DFT results

Mo5Nb2Ti (I4/mmm) was studied in r2SCAN (remark: metallic, and in good metals electrons carry most of the heat), where its carrier thermal conductivity at room temperature according to the Wiedemann–Franz law equals 110 W m-1 K-1, its bulk-to-shear modulus ratio equals 3.08, its longitudinal speed of sound equals 5.97 km/s, its transverse sound velocity equals 2.84 km/s, its mean sound velocity vm equals 3.20 km/s, its ΘD equals 377 K and its κph,min equals 1.0 W m-1 K-1. BaPb2O2Te (P21/m) was studied in r²SCAN + SOC, where its spin splitting ΔEVB equals 0.00 meV, its α (VB spin splitting) equals 0.00 eV Å, its conduction-electron spin splitting equals 0.00 meV and its spin-splitting parameter α of the conduction band equals 0.00 eV Å. Within r²SCAN+rVV10 shifted to the HSE06 gap, C4H6N2O7SSr (P-1) is found to have a static index of refraction (electronic only) of 1.71, an electronic dielectric constant of 2.91, a refractive index n (λ = 589 nm) of 1.74, a long-wavelength birefringence of 0.255, a refractive-index anisotropy at 589 nm of 0.291 and an Abbe value of 28. Re2Rb3OBr10 (I4/mmm) was studied in r²SCAN+rVV10, where its ΔHf equals -1.15 eV per atom.